## extra Co atom in amorphous phosphosilicate with eight Si per P, charge state -1, ground-state site in each structural model, averaged over models
r2SCAN results
remark: this method missed its lab check; the glass is a bond-switching model
nearest-neighbour distance from Co: 1.86 Å

## niobium (space group Im3̄m), Co solute substituting for Nb at the edge dislocation with Burgers vector 1/2⟨111⟩, 1/2⟨111⟩(110) slip system, dislocation line along ⟨112⟩, one defect every 8.0 Å along the dislocation
PBEsol results
d_NN(Co) in the bulk: 2.76 Å
net charge on the cobalt atom from Löwdin population analysis, in the bulk: 0.38 e